Compound	System	Theory	Remark	Transition level above valence band of In0.5Ga0.5As (+2/0) [eV]
V_O defect in the vicinity of the interface between Al2O3 and the As-terminated (001) surface of In0.5Ga0.5As	3.6 Å into the amorphous Al2O3 from interface 2, the lower As-terminated (001) face of In0.5Ga0.5As against Al2O3, at a site bonded to 3 Al	TASK	one site in one model; one charge is only metastable; includes a wider rearrangement of the stack; not converged with the cell's size; a lower structure may be missing; the same calculation in HSE06 missed its lab check	0.92